Calculated properties

Ca1 N6 (Fddd, orthorhombic) was studied in HSE06, where its HSE06 lattice thermal conductivity in the a direction at 300 K from the phonon BTE equals 2.50 W/mK, its BTE-calculated LTC along the b axis at 300 K using HSE06 equals 2.41 W/mK, its lattice part of the thermal conductivity parallel to c at 300 K (Boltzmann transport theory, HSE06 hybrid DFT) equals 1.42 W/mK, its phonon mean free path at 50% cumulative lattice thermal conductivity at 300 K (BTE, HSE06) equals 4.7 nm, its Tr(κ$_L$)/3 of the isotope-pure crystal at 300 K from the phonon Boltzmann equation with HSE06 equals 2.11 W/mK and its four-phonon scattering fraction for heat-carrying phonons at 300 K (BTE, HSE06) equals 30.2 %.